First-principles data

C12H19Ga (#2) was studied in r2SCAN+rVV10 shifted to the HSE06 gap, where its n(589 nm) at 36° from the b axis equals 1.62, its refractive index at 589 nm in a direction 44° from the a axis equals 1.80 and its refractive index at 589 nm at 17° to the c axis equals 1.83.

Ag5Br2PS4 (#38) was studied in r2SCAN shifted to the HSE06 gap, where its a-axis refractive index at 589 nm equals 2.52, its nb(589 nm) equals 2.57 and its c-axis refractive index at 589 nm equals 2.48.

Within r2SCAN+U shifted to the HSE06 gap, strontium vanadium oxide (Sr2V3O9) (#9) is found to have a refractive index at 589 nm at 9° to the c axis of 2.06, a nb(589 nm) of 2.07 and a refractive index at 589 nm for light polarized almost perpendicular to the bc plane of 2.10.

Within r2SCAN+U shifted to the HSE06 gap, sodium cobalt fluoride (Na2Co2F7) (#12) is found to have a refractive index at 589 nm at 10° to the c axis of 1.72, a nb(589 nm) of 1.82 and a refractive index at 589 nm in a direction 25° from the a axis of 2.00.

Within r2SCAN shifted to the HSE06 gap, H4Pu2Se (#166) is found to have a no(589 nm) of 2.92 and a c-axis refractive index at 589 nm of 2.76.

schneiderhöhnite (As5Fe4O13) was studied in r2SCAN+U shifted to the HSE06 gap, where its refractive index at 589 nm in a direction 26° from the a axis equals 2.20, its refractive index at 589 nm at 36° to the c axis equals 2.24 and its n(589 nm) at 50° from the b axis equals 2.27.

Within r2SCAN+rVV10 shifted to the HSE06 gap, ordered WSe0.5S1.5 (#6) is found to have a refractive index at 589 nm normal to the ab plane of 3.04, a nb(589 nm) of 4.31 and an a-axis refractive index at 589 nm of 4.33.

Within r2SCAN shifted to the HSE06 gap + spin-orbit coupling, francium potassium iodide (FrKI2) (#166) is found to have a no(589 nm) of 1.77 and a c-axis refractive index at 589 nm of 1.79.

C3H11ClNOP (#2) was studied in r2SCAN+rVV10 shifted to the HSE06 gap, where its n(589 nm) at 39° from the b axis equals 1.60, its n(589 nm) at 53° from the b axis equals 1.60 and its refractive index at 589 nm in a direction 30° from the a axis equals 1.63.

Within r2SCAN+rVV10 shifted to the HSE06 gap, C12H15F3N4O2Sn (P-1) is found to have a refractive index at 589 nm at 36° to the c axis of 1.62, a refractive index at 589 nm in a direction 47° from the a axis of 1.69 and a n(589 nm) at 5° from the b axis of 1.78.

FNb3O7 (#8) was studied in r2SCAN shifted to the HSE06 gap, where its refractive index at 589 nm in a direction 6° from the a axis equals 2.14, its nb(589 nm) equals 2.16 and its refractive index approximately perpendicular to (001) at a wavelength of 589 nm equals 2.42.

Ag2F2O (#12) was studied in r2SCAN shifted to the HSE06 gap, where its nb(589 nm) equals 1.96, its refractive index at 589 nm at 42° to the c axis equals 2.31 and its refractive index at 589 nm in a direction 24° from the a axis equals 4.26.

C20H34N2NiO10 (#2) was studied in r2SCAN+rVV10 shifted to the HSE06 gap, where its n(589 nm) at 29° from the b axis equals 1.58, its refractive index at 589 nm at 36° to the c axis equals 1.70 and its refractive index at 589 nm in a direction 55° from the a axis equals 1.74.

Within r2SCAN+rVV10 shifted to the HSE06 gap, As2CeF2O6 (#164) is found to have a no(589 nm) of 1.90 and a c-axis refractive index at 589 nm of 1.74.

Within r2SCAN shifted to the HSE06 gap, CeHP (#194) is found to have a no(589 nm) of 3.05 and a c-axis refractive index at 589 nm of 2.98.

C22H15NOS (P-1) was studied in r2SCAN+rVV10 shifted to the HSE06 gap, where its n(589 nm) at 41° from the b axis equals 1.69, its refractive index at 589 nm at 17° to the c axis equals 2.11 and its refractive index at 589 nm in a direction 33° from the a axis equals 2.72.